DFT results

With optB88-vdW//rev-vdW-DF2, we obtain for the reaction Ru(Me-amd)2(CO)2* + O* → Ru(CH3NC(CH3)NCH2)(Me-amd)(CO)2* + OH* on Ru(10-11) (Me-amd: N,N'-dimethylacetamidinate) (remark: the same calculation in rev-vdW-DF2 missed its lab check; a lower path, on which other bonds change too, may exist) a transition-state energy relative to the separately adsorbed reactants of 1.42 eV.
Calculations on the reaction Cu(Me-amd)* + H* → Cu* + HMe-amd* on Cu(111) (HMe-amd: N,N'-dimethylacetamidine, Me-amd: N,N'-dimethylacetamidinate) with rev-vdW-DF2 (remark: this method missed its lab check; the saddle is only one stage's, and another may be higher; DFT didn't follow the whole path) yield a transition-state energy relative to the separately adsorbed reactants of 0.77 eV.
Calculations on the elementary step Mo(CH2CHCH2)4* + O* → Mo(CH2CHCH2)3* + CH2CH(CH2)O* on Mo(110) with RPBE//rev-vdW-DF2 (remark: only an estimate, as no saddle converged) yield a transition-state energy relative to the separately adsorbed reactants of 2.54 eV.
Calculations on the reaction of adsorbed TiI4 with adsorbed AlH2 to give adsorbed AlH2I and adsorbed TiI3 on Al-terminated γ-TiAl(110) with RPBE//rev-vdW-DF2 (remark: may include the slab's own magnetism; an adsorbed state has a lower form, perhaps behind a barrier; the path may rise further; only an estimate, as no saddle converged) yield a transition-state energy relative to the separately adsorbed reactants of 0.06 eV.
With optB88-vdW//rev-vdW-DF2, we obtain for the reaction Rh(acac)(cod)* + O* → Rh(acac)* + cyclo[CH(O)CH2CH2CHCHCH2CH2CH]* on Rh(111) (acac: acetylacetonate, cod: 1,5-cyclooctadiene) (remark: the same calculation in rev-vdW-DF2 missed its lab check; the path may rise further; only an estimate, as no saddle converged) a transition-state energy relative to the separately adsorbed reactants of 2.53 eV.
With RPBE//rev-vdW-DF2, we obtain for the reaction Mo(N(CH3)2)* + H* → Mo* + HN(CH3)2* on Si-terminated tetragonal MoSi2(112) (remark: the saddle is only one stage's, and another may be higher; DFT didn't follow the whole path) a transition-state energy relative to the separately adsorbed reactants of 1.25 eV.
Calculations on the reaction CH2NC(CH3)NC* + O* → CHNC(CH3)NC* + OH* on Ni(111) with r2SCAN+rVV10//rev-vdW-DF2 (remark: the same calculation in rev-vdW-DF2 missed its lab check) yield a transition-state energy relative to the separately adsorbed reactants of 1.00 eV.
With RPBE//rev-vdW-DF2, we obtain for the reaction H2* + Br* → HBr* + H* on Si-terminated TiSi(210) (axes b < c < a) a transition-state energy relative to the separately adsorbed reactants of 1.52 eV.
Calculations on the reaction TiBr4* + Si* → TiBr3* + SiBr* on Si-terminated C54-TiSi2(111) precovered with 8.8 Si per nm² (1.36 nm² surface supercell) with rev-vdW-DF2 (remark: this method missed its lab check on clean surfaces' barriers) yield a transition-state energy relative to the separately adsorbed reactants of 0.65 eV and a ΔEa,app (covered − clean), with gas-phase reference states of 0.96 eV.
Calculations on the reaction RhCl(CO)2* + Si* → Rh(CO)2* + SiCl* on Si-terminated MnP-type RhSi(011) (axes b < a < c) with rev-vdW-DF2 (remark: this method missed its lab check) yield a transition-state energy relative to the separately adsorbed reactants of 0.82 eV.
With r2SCAN+rVV10//rev-vdW-DF2, we obtain for NH(ads) + O(ads) → OH(ads) + N(ads) on Al-terminated Al3Ta(110) (remark: the same calculation in rev-vdW-DF2 missed its lab check) a transition-state energy relative to the separately adsorbed reactants of 1.23 eV.
Calculations on the reaction Pt(CH3)3(Cp)* + H* → Pt(CH3)2(Cp)* + CH4* on Si-terminated PtSi(011) (axes b < a < c) with rev-vdW-DF2 (remark: this method missed its lab check) yield a transition-state energy relative to the separately adsorbed reactants of 1.00 eV.
Calculations on the reaction CH3CO* + O* → CH2CO* + OH* on Ir(211) with RPBE//rev-vdW-DF2 (remark: the barrier may be too low, as DFT didn't follow the whole path) yield a transition-state energy relative to the separately adsorbed reactants of 1.96 eV.
With r2SCAN+rVV10//rev-vdW-DF2, we obtain for the reaction Al(C2H5)3Cl* + TiCl3* → Al(C2H5)2Cl* + Ti(C2H5)Cl3* on Al-terminated Al3Ti(110) (remark: the same calculation in rev-vdW-DF2 missed its lab check; may include the slab's own magnetism) a transition-state energy relative to the separately adsorbed reactants of 0.42 eV.
Calculations on the reaction Al(C2H5)2* + RhCl(CO)2* → Al(C2H5)2Cl* + Rh(CO)2* on Al/Rh-terminated RhAl(110) with rev-vdW-DF2 (remark: this method missed its lab check) yield a transition-state energy relative to the separately adsorbed reactants of 0.24 eV.